Simulation summary

With PBEsol, we obtain for a neutral As vacancy in InAl2NAs2 in I-4m2 (30-atom cell) a net spin magnetisation per cell of 0.972 μB and a max. atomic spin moment ms of 0.043 μB.
With HSE06, we obtain for a vanadium substitutional on Mo (site 2 of 3) in trigonal TaMo3Se6Te2 in P3m1 (on 1 of 9 sublattice sites) (remark: doubtful: the run may have ended in a false, metastable or unconverged electronic or spin state) a net spin magnetisation per cell of 0.699 μB and a max. atomic spin moment ms of 1.264 μB.